Ba2AuN (space group R-3m)
functional: r2SCAN
mean atomic volume: 28 Å³ per atom